{"compound": "amorphous InGaZnO4 of low density (4.75 g/cm³)", "system": "O atom (neighbours Ga at 1.81 Å (which has 4 O), In at 2.04 Å (4 O), Zn at 2.40 Å (5 O); 3.43 Å from the defect) at an O vacancy (charge 0; the missing O was bonded to 1 In and 2 Zn; nearest metals In at 2.0 Å, Zn at 2.2 Å, Zn at 2.6 Å, Ga at 3.1 Å and Ga at 3.3 Å)", "method": "r²SCAN", "remark": "such values missed their lab check; a learned potential made the glass; includes a lasting rearrangement of the glass", "oxygen-17 quadrupolar coupling C_Q [MHz]": 4.71, "asymmetry η_Q of the quadrupole coupling tensor": 0.88}